DFT results

Crystal; Symmetry; Case; Method; Remark; E_surf [J/m^2]; experimental value
rock-salt hafnium nitride(001) surface; -; t_film = 4.5 Å; DFT-PBE; -; 1.51; -
rock-salt potassium chloride(110) surface; Fm3̄m; t_film = 6.8 Å; DFT-PBE; -; 0.26; KCl (Fm-3m): mean surface energy = 0.11 J/m² (298 K)
LiNbO3-type magnesium metasilicate(112̄0) surface; -; t_film = 7.3 Å; DFT-PBEsol; doubtful: it includes the strain energy of another functional's geometry; 1.36; -
NiCo₂Fe(110) surface; P4/mmm; t_film = 6.9 Å; SevenNet-l3i5 (machine-learned potential); -; 2.52; -